Calculated properties

| formula | symmetry | case | method | remark | result |
|---|---|---|---|---|---|
| OH-terminated α-cristobalite SiO2(101) with 4.9 OH nm⁻² as single silanols | - | reaction O-H* + O-Ta(NMe2)4* → (O)2Ta(NMe2)3* + HNMe2 (later ligand exchange; following O-H* + Ta(NMe2)5 → O-Ta(NMe2)4* + HNMe2; the grafted Ta is bonded to one O of the surface), slab area 1.63 nm² per cell | RPBE//r²SCAN+rVV10 | r2SCAN+rVV10 missed its lab check on barriers | activation energy, greatest rise from a minimum to a saddle point 0.63 eV; reverse activation barrier, highest minimum-to-saddle-point rise 1.26 eV; effective activation barrier E_eff (maximum height of any state above any preceding state, desorption included) 0.63 eV |
| MoSi2 | I4/mmm | In migration by the vacancy mechanism, on Si's site, paired with a vacancy of Si | optB86b-vdW on r²SCAN geometries | the same calculation in r2SCAN missed its lab check; may not be converged with the cell's size | extrinsic diffusion activation energy (fixed vacancy concentration) 0.54 eV |